DFT results

* sp²-bonded amorphous phase of BN, reaction B-N + NH3 → B-NH2 + H-N of one molecule with one B-N bond, a single typical 1.47 Å bond between the attacked B (bound to 3 N) and the leaving N (bound to 3 B, angles to the bond 110° and 122°): r2SCAN+rVV10 (remark: not checked against measurements; the glass is a bond-switching model; other bonds change too) pre-reactive complex energy relative to the separated reactants (free molecule and empty glass) -0.86 eV